With DFT-r2SCAN, we obtain for CsClO₃ in R3m, #160 a second-order elastic constant C11 of 35.6 GPa, a second-order elastic constant C12 of 12.8 GPa, a second-order elastic constant C13 of 12.1 GPa, a second-order elastic constant C33 of 21.8 GPa, a second-order elastic constant C44 of 9.8 GPa and a second-order elastic constant C14 of -2.1 GPa.
Calculations on CuCrV₄O₁₂ in C2, #5 with r2SCAN+U and HSE06 yield a second-order elastic constant C46 of -3.7 GPa.
With DFT-r2SCAN, we obtain for Bi₂MgTiO₆ in R3, #146 a second-order elastic constant C11 of 215 GPa, a second-order elastic constant C12 of 110 GPa, a second-order elastic constant C13 of 36.2 GPa, a second-order elastic constant C33 of 144 GPa, a second-order elastic constant C44 of 40.4 GPa and a second-order elastic constant C14 of 26.0 GPa.
Calculations on ordered CuInTe₁.₅S₀.₅ in C2, #5 with r2SCAN+rVV10 and r2SCAN yield a second-order elastic constant C11 of 86.2 GPa, a second-order elastic constant C12 of 47.6 GPa, a second-order elastic constant C13 of 36.9 GPa, a second-order elastic constant C22 of 75.2 GPa, a second-order elastic constant C23 of 48.3 GPa and a second-order elastic constant C33 of 87.5 GPa.
With r2SCAN+rVV10 and r2SCAN, we obtain for C₅H₁₂CdCl₃N in Cc, #9 a second-order elastic constant C46 of -1.1 GPa.
With PBEsol+U, we obtain for FeRhNbO₆ in P4₂nm, #102 a second-order elastic constant C11 of 265 GPa, a second-order elastic constant C12 of 204 GPa, a second-order elastic constant C13 of 169 GPa, a second-order elastic constant C33 of 365 GPa, a second-order elastic constant C44 of 83.1 GPa and a second-order elastic constant C66 of 193 GPa.
With DFT-r2SCAN, we obtain for GaAl2P3 in Cc a second-order elastic constant C46 of -15.0 GPa.
Calculations on Cu₂CdGeSeS₃ in Cm, #8 with DFT-r2SCAN yield a second-order elastic constant C11 of 127 GPa, a second-order elastic constant C12 of 40.8 GPa, a second-order elastic constant C13 of 60.3 GPa, a second-order elastic constant C22 of 121 GPa, a second-order elastic constant C23 of 62.4 GPa and a second-order elastic constant C33 of 91.4 GPa.